Calculated properties

amorphous indium gallium oxide with an atomic In:Ga ratio of 2:1, O vacancy (charge +1; the missing O was bonded to 2 In and 2 Ga; nearest metals Ga at 1.8 Å, Ga at 1.9 Å, In at 2.6 Å, In at 2.9 Å and Ga at 3.4 Å) / hybrid DFT (HSE06) (remark: not checked against measurements; a learned potential made the glass) / energy of charge state q minus the mean energy of states q−1 and q+1 (q is never stable when positive) 2.12 eV
OH-terminated m-ZrO₂(-111) (4.5 bridging OH nm⁻²), surface Zr atom (bonded to 6 O, and to O of the adsorbate; 1.7 Å below the adsorbate-free surface's top heavy atom) beside intact adsorbed BuOH, 0.75 nm⁻² coverage / r2SCAN ΔSCF on r2SCAN+rVV10 geometries (remark: its lab check passed, but had no case like this; a bond of the surface opens; less sure for a transition metal in a compound) / XPS chemical shift of Zr 3d5/2 from the substrate component 0.04 eV / Zr 3d5/2 initial-state shift vs. the substrate line -0.03 eV / Zr 3d5/2 XPS shift due to final-state effects, measured from the substrate's own peak 0.07 eV
Si atom migration along the coincidence-matched Ir(111)/TiN(111) heterointerface with Ti-terminated TiN, coincidence-site match of 16:13 surface cells, θ = 13.9°, TiN strain 0.8%, 0.8% / DFT (PBEsol) (remark: the same calculation in r2SCAN missed its lab check; an idealized interface; metastable, as the host can rebuild around the defect) / energy of the Si–vacancy complex on Ir sites above the most stable Si configuration there 1.31 eV
slab of GaN(0001) passivated with NH₂ on ¾ of its uppermost Ga atoms and NH₃ on the remaining ¼, after one-for-one replacement of NH₂ by Cl to a coverage of 2.9 Cl/nm², removal of one surface atom as GaCl3(g), simulation cell with a 1.05 nm² cross-section parallel to the surface / r2SCAN+rVV10 (remark: not checked against measurements; an upper bound; the polar slab has an unscreened field) / lowest removal energy found among the sites, with any ligands supplied by the surface 7.74 eV
amorphous In-Ga-Zn oxide (In:Ga:Zn = 1:4:1), Zn atom (bonded to 4 O; 2.91 Å from the defect) at an O vacancy with one H 2.0 Å away (charge -1; as H on metal; the missing O was bonded to 1 In and 2 Ga; the metals nearest to the vacant site are Ga at 1.5 Å, In at 1.6 Å, Ga at 2.3 Å, Ga at 3.3 Å and Zn at 3.6 Å) / DFT (r2SCAN) (remark: such values missed their lab check; a learned potential made the glass; metals trap two of the electrons, and in HSE06 such forms are almost never as stable as charge +1) / ⁶⁷Zn C_Q -21.9 MHz / electric field gradient asymmetry parameter 0.76
fluorinated α-Al2O3(0001), with 15.3 F per nm², reaction Al(dmae)2* + F* + Hdmae(g) → Al(dmae)3* + HF(g) (dmae = 2-dimethylaminoethoxide) at a top Al atom (originally bonded to 3 O and 3 F), 1.37 nm² cell / HSE06-D3(BJ)//r2SCAN+rVV10 (remark: not checked against measurements; a state may be metastable; crowded by its periodic images) / energy change on ligand uptake 0.54 eV
wurtzite GaN co-doped with Sr (25% of cation sites) and Si (25% of cation sites), stress-free, Ga₂₄Sr₁₂Si₁₂N₄₈ SQS supercell, one configuration / r2SCAN+rVV10 / average effective coordination number of Ga 3.8 / d_mean(Ga), bond length 1.960 Å / average effective coordination number of Sr 4.3 / d_mean(Sr), bond length 2.467 Å / average effective coordination number of Si 3.6 / d_mean(Si), bond length 1.751 Å
Mn_4/Si(100)-p(2×2), clean, asymmetric dimers, without surface reaction / DFT (PBEsol) (remark: the same calculation in r2SCAN+rVV10 missed its lab check; an atom lies within the surface; the heaped form may be barely stable, or a saddle; its magnetic state differs between methods; the flat form isn't level) / heaped or upright minus flat-lying energy difference 0.02 eV
diffusion of the pair of substitutional As and a vacancy on Si sites in bulk fluorite CoSi2 / DFT (r2SCAN) (remark: not checked against measurements) / migration barrier Em 2.01 eV
unpassivated Ta(110) surface, reaction F* + BF2* → BF3 (ligand's removal by a reducing agent's fragment; following BF3 → BF2* + F*; the grafted B is bonded to three Ta of the surface), cell cross-section 1.23 nm² parallel to the surface / r2SCAN+rVV10 / ΔZPE‡ 0.02 eV / change in zero-point energy on reaction to the separated products 0.06 eV
surface reaction cyclo[CH₂CH₂CH₂CH₂CH]ad → cyclo[CH₂CH₂CH₂CHCH]ad + Had on Al/Cu-terminated θ-CuAl₂(101) / harmonic transition-state theory on r2SCAN+rVV10//rev-vdW-DF2 (remark: the same calculation in rev-vdW-DF2 missed its lab check on barriers) / log10 of the rate constant of the forward reaction in s⁻¹ at 200 °C 1.4 / log10 of the rate constant of the forward reaction in s⁻¹ at 300 °C 3.4 / log10 of the rate constant of the forward reaction in s⁻¹ at 400 °C 4.8 / lg(k_rev/s⁻¹) at 300 °C, site-normalised, unit coverages 6.5
amorphous Ga-Zn oxide (Ga:Zn = 1:2), Ga atom (bonded to 4 O; 3.97 Å from the defect) at an O vacancy holding one H (charge -1; as H on metal; the missing O was bonded to 3 Ga; nearest metals Ga at 1.5 Å, Ga at 1.9 Å, Ga at 2.0 Å, Zn at 2.5 Å and Zn at 3.4 Å) / DFT (r2SCAN) (remark: such values missed their lab check; a learned potential made the glass; it may ionize in a larger cell; metals trap two of the electrons, and in HSE06 such forms are almost never as stable as charge +1) / C_Q(⁷¹Ga) 23.7 MHz / electric field gradient asymmetry parameter 0.59
low quartz (SiO₂), defect pair of Ge on the Si site and F in an interstitial position, lowest-energy structure taken separately for each charge / hybrid DFT (HSE06) (remark: not checked against measurements) / defect relaxation volume in charge state -1 at EF = E_VBM 26.7 Å³ / relaxation volume (charge state -1, electron reservoir at the CBM) 9.9 Å³ / dE_f/dε_∥ ((001) biaxial strain, tension positive, charge state -1, EF = E_VBM) -133 meV/% / lowest slope of formation energy vs. tensile strain among defect orientations, uniaxial stress along [100], charge -1, Fermi level at the valence band maximum -74 meV/% / formation energy change per unit tensile strain under [100] uniaxial stress, highest value over orientations, q = -1, EF at the valence band maximum -46 meV/%
V₂AlC in P6₃/mmc, K diffusion via vacancies, Al-site substitutional–vacancy pair, vacancy also on the Al site / RPBE on r2SCAN geometries (remark: not checked against measurements; activation energies built on it missed their lab check) / Em in the (001) plane 1.09 eV / peak energy of the highest impurity–vacancy exchange step, measured from the most strongly bound impurity–vacancy pair 1.09 eV
reaction Co(EtCp)2(g) + 5/3 (CH3)2NNH2(g) → Co(s) + 7 C2H4(g) + 10/3 HCN(g) / rev-vdW-DF2 (remark: this method missed its lab check, putting depositions too far uphill) / ΔE_rxn (electronic) 7.00 eV / reaction free energy at 200 °C with each gas at 1 bar 0.18 eV / reaction free energy at 300 °C with each gas at 1 bar -1.08 eV / reaction free energy at 400 °C with each gas at 1 bar -2.33 eV
2H-MoS2 in P63/mmc, Cl on S's site next to O on S's site, 2H polytype, at the measured lattice, charge 0, Cs symmetry, local vibrational mode: the 3rd highest of 3 / hybrid DFT (HSE06) (remark: may lie within the host's longitudinal optical band) / harmonic wavenumber 504 1/cm
gaseous SnCl2(NEt2), name: dichloro(diethylamido)tin / binary-encounter-Bethe (BEB) theory on G0W0 levels//ωB97X-D3(BJ) (remark: not checked against measurements) / total EI cross section (10 eV) 0.279 Å² / total EI cross section (12 eV) 1.48 Å² / total EI cross section (15 eV) 4.64 Å² / total EI cross section (20 eV) 10.5 Å² / total EI cross section (30 eV) 18.6 Å² / total EI cross section (50 eV) 24.6 Å²
AlN, defect pair of B on the Al site and Y on the Al site, charge +1, Cs symmetry, atom: the defect's B, with 3 N as neighbours / DFT (r2SCAN) / on-site force constant along the stiffest axis (all other atoms fixed) 34.3 eV/Å² / intermediate principal value of the onsite force-constant tensor Φii (all other atoms clamped) 27.0 eV/Å² / on-site IFC (softest axis, other atoms fixed) 17.3 eV/Å²
gaseous TeH(tBu), name: (tert-butyl)hydridotellurium / binary-encounter-Bethe (BEB) theory on G0W0 levels//ωB97X-D3(BJ) (remark: not checked against measurements) / total EI cross section (8 eV) 0.0150 Å² / total EI cross section (10 eV) 0.779 Å² / total EI cross section (12 eV) 1.80 Å² / total EI cross section (15 eV) 4.01 Å² / total EI cross section (20 eV) 8.17 Å² / total EI cross section (30 eV) 13.7 Å²
the reaction Mo(N(CH3)2)4* → Mo(N(CH3)2)3* + N(CH3)2* on Si-terminated Mo5Si3(110) / rev-vdW-DF2 (remark: this method missed its lab check; the barrier may be far too high, as the top wasn't joined to the reactant; no saddle, as the path falls straight to the products) / barrier along the proposed path, relative to the adsorbed reactant 0.27 eV / maximum energy along the proposed reaction path, relative to the gas-phase reactant -2.21 eV
GaAs, defect pair of a Ga-on-As antisite and O on the As site, charge +1, C1 symmetry, local vibrational mode: the 2nd highest of 2 / DFT (r2SCAN) (remark: the ground state's spin is unsure; the cell may be too small) / proportion of the vibrational mode's kinetic energy localised on the oxygen of the defect 0.92 / kinetic energy fraction of the mode localized on a Ga neighbor at 2.01 Å from the defect O 0.03 / kinetic energy fraction of the mode localized on a Ga neighbor at 1.99 Å from the defect O 0.03 / angle of the mode eigenvector to a ⟨110⟩ axis at the defect's oxygen atom 10 deg
bixbyite In2O3 in Ia-3, Ir on In's site, S6-symmetric In site, charge +1, 1 unpaired electron, no free-carrier scattering, 1e20 defects/cm³ / r2SCAN + T-matrix and Boltzmann transport (remark: this method missed its lab check on dopants that give free carriers; the defect's scattering is probably a little low; leaves out scattering by the defect's spin or reorientation) / average rate of phonon scattering by defects at 0.5 THz 0.018 ns⁻¹ / average rate of phonon scattering by defects at 1 THz 0.26 ns⁻¹ / average rate of phonon scattering by defects at 1.5 THz 1.3 ns⁻¹ / average rate of phonon scattering by defects at 2 THz 4.4 ns⁻¹ / average rate of phonon scattering by defects at 3 THz 17 ns⁻¹ / average rate of phonon scattering by defects at 4 THz 29 ns⁻¹
Pbcn-phase Hf₀.₇₅Zr₀.₂₅O₂ with Ti substituting 6.25% of the cations, stress-free, Hf₂₃Zr₇Ti₂O₆₄ SQS supercell, one configuration / r2SCAN+rVV10 / volume per cation 36.13 Å³
a free-standing (110) film of 8 cation layers cut from monoclinic (P21/c) Hf0.5Zr0.5O2, Hf and Zr in alternate planes, with 3 NH3 taken up on each face per 38 Å² cell / r2SCAN+rVV10 (remark: not checked against measurements) / surface energy γ (mean of both faces, relative to the crystal and free NH3 at 0 K) 0.34 J m-2 / energy with respect to the bulk monoclinic (P21/c) phase and isolated NH₃ at 0 K 103.1 meV per cation / ΔE_bulk of the parent phase relative to the m-phase (P21/c) 0.4 meV per cation / binding energy per adsorbed NH₃ relative to the pristine film (negative for favorable binding) -1.160 eV
a-In–Ga–Zn–O with cation ratio In:Ga:Zn = 3:2:1, O vacancy with one H 3.3 Å away (charge 0; as H on metal; the missing O was bonded to 1 Ga and 3 Zn; the metals nearest to the vacant site are Ga at 1.7 Å, In at 1.9 Å, Zn at 2.2 Å, Ga at 3.3 Å and In at 3.8 Å) / HSE06 on r2SCAN geometries (remark: not checked against measurements; a learned potential made the glass; this form is never the stable one in HSE06) / second-moment width √M2 of the full In, Ga and H ESR hyperfine envelope 175.1 mT / standard deviation of the full EPR spectrum due to In, Ga and H hyperfine splittings excluding the largest-contributing nucleus 33.4 mT / spin participation ratio (as a fraction of a cell of about 170 atoms) 0.047
reaction of H₃O⁺(aq) with the SiO₂ model cluster Si(OSiH₃)F₂-OSiH₃ that hydrolyzes the Si–O bond, 4 added explicit waters, c(etchant) = 1 mol/L, along the associative path / LC-ωPBE-D3(BJ)/SMD//B3LYP-D4 (remark: this method missed its lab check; probably too high, as the hydronium must stay beside the bond) / Gibbs energy ΔG of the post-reactive complex relative to the reactants at infinite separation (25 °C) 43.4 kJ mol⁻¹
GaP, defect pair of O on the P site and a Ga-site vacancy, charge 0, spin 1, about C3v symmetry, nucleus: Ga with 4 P at 2.36 to 2.37 Å, 4.6 Å from the atom with the most spin, mean of 6 alike / PBEsol on HSE06 geometries (remark: the isotropic part lacks core polarization) / isotropic hf interaction constant a of ⁶⁹Ga -4.18 MHz / axial hyperfine coupling constant b of ⁶⁹Ga (with A∥ = a + 2b) -0.13 MHz
YAG (Y₃Al₅O₁₂), Br on the O site / r2SCAN with HSE06 band edges (remark: an unsure finite-size correction; the carriers may be the host's own; a charge may not be stable; the host's gap may be too narrow; this method missed its lab check) / trap level Et − Ev (4+/2+) 0.45 eV / trap depth Ec − Et (4+/2+) 5.80 eV
the reaction (CH3)2NNH2* → N(CH3)2* + NH2* on Ir(111) precovered with 2.5 Me-amd per nm², 1.61 nm² cell, Me-amd: N,N'-dimethylacetamidinate / r2SCAN+rVV10//rev-vdW-DF2 (remark: the same calculation in rev-vdW-DF2 missed its lab check on clean surfaces' barriers; any barrier to entering the layer is left out) / saddle-point energy with respect to the gaseous reactant -1.10 eV
first transition state in the aqueous cleavage of the Al-O bond of [Al(OH)3-OSi(OH)3]⁻ (a cluster model of a silicate of Al) by H2O2 (keeping its O-O bond), 3 further explicit waters, etchant at 1 mol/L, a path on which the metal first binds the new group; at this point: Al-O forms and H transfer / B3LYP-D4/C-PCM / Al–O_LG distance (LG: leaving group) 1.779 Å / unsigned wavenumber of the imaginary mode 628 1/cm / r(Al–O, forming) 2.100 Å / angle θ between the incipient bond and the bond to the leaving group (LG) 85 deg
InAlP2 (P-4m2) with Si on 3.12% of the In sites (3.4×10²⁰ cm⁻³), ordered alloy, periodic array of neutral dopants, at the undoped r2SCAN lattice, no spin-orbit coupling / LAK on r2SCAN geometries (remark: not checked against measurements; the sampled k-points may miss some valleys) / Fermi level position with respect to the conduction band edge (EF − Ec) 0.143 eV
gaseous Ga(OEt)2, name: diethoxogallium / G0W0@ωB97X-D3(BJ)//ωB97X-D3(BJ) (remark: not checked against measurements) / electron binding energy of occupied level 7, numbered downward from the highest with degenerate levels taken together 11.8 eV / electron binding energy of occupied level 8, numbered downward from the highest with degenerate levels taken together 13.3 eV / electron binding energy of occupied level 9, numbered downward from the highest with degenerate levels taken together 13.6 eV / electron binding energy of occupied level 10, numbered downward from the highest with degenerate levels taken together 14.1 eV / electron binding energy of occupied level 11, numbered downward from the highest with degenerate levels taken together 14.6 eV / electron binding energy of occupied level 12, numbered downward from the highest with degenerate levels taken together 15.3 eV